First-principles data

hybrid DFT (HSE06) run on Si on C's site near the interface of nitrided SiO2 on the polar faces of 4H-SiC, 0.7 Å into the 4H-SiC from interface 1, the Si face, (0001), of 4H-SiC against nitrided SiO2, at a site bonded to 4 Si (remark: one site in one model; includes a wider rearrangement of the stack; this method missed its lab check) finished: optical transition level for charge +2 → +1 above EV of 4H-SiC = 1.04 eV, Franck-Condon shift in the final state of the +2 → +1 charge transition = 1.02 eV, configuration coordinate displacement ΔQ for the +2/+1 transition = 3.2 amu^½ Å